First-principles data

[DFT (LDA)] Pd5Cu2 (space group C2/m, no. 12): density of states N(E) averaged over approximately EF ± 0.2 eV = 1.156 states/eV per atom